- Fr2WF6 (Fm-3m), neutral Fr interstitial, 36-atom cell: DFT-PBEsol (remark: doubtful: the average over energy may be far from the value at the Fermi level itself, and can even change the other way) D(E) averaged from about 0.4 eV below to about 0.4 eV above E_F 0.906 states/eV per atom
- Nb8CN3 (P-3m1), neutral C-site vacancy, supercell size: 48 atoms: HSE12s D(E) averaged from about 0.4 eV below to about 0.4 eV above E_F 0.412 states/eV per atom
- CuPd2Pt6 (P-6m2), Ga atom occupying a Pt lattice site (next to 3 Cu and 9 Pt), dopant: Ga, 16.7%: r²SCAN+SOC D(E) averaged from about 0.4 eV below to about 0.4 eV above E_F 0.975 states/eV per atom
- Au2SrGe2 (Cmme), Al atom occupying a Ge lattice site (4-fold site), 1 out of 12: DFT-PBEsol D(E) averaged from about 0.4 eV below to about 0.4 eV above E_F 0.392 states/eV per atom
- Ni5Co2Mn (Fmm2): MGGAC D(E) averaged from about 0.4 eV below to about 0.4 eV above E_F 0.730 states/eV per atom, DOS spin polarization near E_F -61.00 %, largest single-site spin moment (m_max) 3.691 Bohr magnetons
- RhTa (001) surface (Pmma), 14.3 Å slab: vdW-DF3-opt2 D(E) averaged from about 0.4 eV below to about 0.4 eV above E_F 0.935 states/eV per atom
- Al5Ag (P3m1), Ge atom occupying an Al lattice site (site 6 of 10), 1 out of 40: hybrid DFT (HSE06) D(E) averaged from about 0.4 eV below to about 0.4 eV above E_F 0.330 states/eV per atom
- Zr3HfC2 (P-3m1), N atom occupying a C lattice site (next to 6 Zr), 1 out of 12: SG4 (remark: doubtful: the average over energy may be far from the value at the Fermi level itself, and can even change the other way) D(E) averaged from about 0.4 eV below to about 0.4 eV above E_F 0.800 states/eV per atom
- Nb8Fe2PdSb4 (C2): DFT-PBEsol D(E) averaged from about 0.4 eV below to about 0.4 eV above E_F 0.804 states/eV per atom
- SnTiS2Se2 (Imm2), In atom occupying a Ti lattice site, 1 out of 6: r²SCAN+rVV10 D(E) averaged from about 0.4 eV below to about 0.4 eV above E_F 0.283 states/eV per atom
- ruthenium oxide (P42/mnm), Zr atom occupying a Ru lattice site, 1 out of 8: SOGGA D(E) averaged from about 0.4 eV below to about 0.4 eV above E_F 0.635 states/eV per atom
- Mg4SrBa5 (P4/mmm), Sn atom occupying a Mg lattice site (site 1 of 2), 1 out of 16: DFT (r2SCAN) D(E) averaged from about 0.4 eV below to about 0.4 eV above E_F 0.992 states/eV per atom
- Ru2SrGeAs (I4mm): hybrid DFT (HSE06) D(E) averaged from about 0.4 eV below to about 0.4 eV above E_F 0.375 states/eV per atom
- IrSn2 (Fm-3m), Sb substituting for Sn, 1 in 16: optB88-vdW D(E) averaged from about 0.4 eV below to about 0.4 eV above E_F 0.432 states/eV per atom
- Cu3Au-type SnNi3, Ti atom occupying a Ni lattice site, 1 out of 24: AM05 D(E) averaged from about 0.4 eV below to about 0.4 eV above E_F 0.683 states/eV per atom
- TaZr3Se8, 2D sheet: hybrid DFT (HSE06) D(E) averaged from about 0.4 eV below to about 0.4 eV above E_F 0.238 states/eV per atom
- HfTiCr4 (F-43m), neutral Cr-on-Ti antisite, 24-atom cell: hybrid DFT (HSE06) D(E) averaged from about 0.4 eV below to about 0.4 eV above E_F 0.414 states/eV per atom
- Zn2La2SiGe (C2/m): DFT-PBEsol D(E) averaged from about 0.4 eV below to about 0.4 eV above E_F 0.612 states/eV per atom, G_H 59.65 GPa, VRH-averaged elastic modulus E 144.1 GPa, maximum zone-centre phonon frequency ω_max of the modelled cell 333.6 cm-1, excess enthalpy over a mechanical mixture of P63/mmc LaZnSi and P63/mmc LaZnGe -0.603 meV per atom, ν (Hill average) 0.208
- In2ZnZr3 (P4/mmm), Pb atom occupying an In lattice site, 1 out of 18: hybrid DFT (HSE06) D(E) averaged from about 0.4 eV below to about 0.4 eV above E_F 0.582 states/eV per atom
- Nb4MoS10 (R3m), neutral Nb vacancy (site 4 of 4), 45-atom cell: vdW-DF3-opt1 D(E) averaged from about 0.4 eV below to about 0.4 eV above E_F 0.497 states/eV per atom
- In3Pd2Y3 (P31m): hybrid DFT (HSE06) D(E) averaged from about 0.4 eV below to about 0.4 eV above E_F 0.490 states/eV per atom
- SrCu3 (C2/m), Ba substituting for Sr (20-fold site), 1 in 9: HSEsol D(E) averaged from about 0.4 eV below to about 0.4 eV above E_F 0.371 states/eV per atom
- In2AgNb (P4/mmm), Mg atom occupying an Ag lattice site, 1 out of 8: hybrid DFT (HSE06) D(E) averaged from about 0.4 eV below to about 0.4 eV above E_F 0.239 states/eV per atom
- MnPdTe2 (R3m), P substituting for Te (next to 3 Mn and 1 Pd), 1 in 14: rVV10 D(E) averaged from about 0.4 eV below to about 0.4 eV above E_F 0.532 states/eV per atom, DOS spin polarization near E_F 21.43 %, total magnetization of the cell 23.97 Bohr magnetons, largest single-site spin moment (m_max) 3.788 Bohr magnetons
- CrMoW3N5 (P3m1): DFT (LDA) D(E) averaged from about 0.4 eV below to about 0.4 eV above E_F 0.621 states/eV per atom
- SnC4Si7 (Cm): DFT-PBEsol D(E) averaged from about 0.4 eV below to about 0.4 eV above E_F 0.242 states/eV per atom
- Sn3WS5Se3 (Cm), P atom occupying a S lattice site (site 1 of 3), 1 out of 10: r²SCAN+SOC D(E) averaged from about 0.4 eV below to about 0.4 eV above E_F 0.315 states/eV per atom
- Nb3Ti5C4 (Cm): DFT (LDA) D(E) averaged from about 0.4 eV below to about 0.4 eV above E_F 0.679 states/eV per atom
- Al4CuNi3 (Pmmm), Zn atom occupying an Al lattice site (next to 8 Ni), 1 out of 16: DFT (r2SCAN) D(E) averaged from about 0.4 eV below to about 0.4 eV above E_F 0.335 states/eV per atom
- Ir2Nb5Ta (P-4m2), neutral Ir on the Ta site, supercell size: 32 atoms: SOGGA D(E) averaged from about 0.4 eV below to about 0.4 eV above E_F 0.780 states/eV per atom
- GaAlSr2P4O16 (C2/m): DFT-PBEsol D(E) averaged from about 0.4 eV below to about 0.4 eV above E_F 0.613 states/eV per atom, excess enthalpy over a mechanical mixture of C2/m SrGaP2O8 and C2/m SrAlP2O8 1.424 meV per atom
- Bi2AsSe (R-3m), neutral Bi vacancy, 28-atom cell: DFT (LDA) D(E) averaged from about 0.4 eV below to about 0.4 eV above E_F 0.419 states/eV per atom